Formula & Symmetry & System & Method & Remark & Result \\
\hline
monoclinic V2GaO6 & C2/m & - & TPSS & - & density of states within about 0.2 eV of the Fermi energy 0.348 states/eV per atom; near-EF spin polarization 98.74 %; largest atomic spin magnetic moment 0.507 μB \\
tetragonal MnFeS2 & P-4m2 & -1.5% equibiaxial strain in (001), other strain components zero & rev-vdW-DF2 & not the ground state; doubtful & nearest-neighbor distance averaged over all atoms 2.218 angstrom; shortest center-to-vertex distance in the Fe coordination polyhedron 2.218 angstrom; first-shell Fe bond distance (max.) 2.218 angstrom \\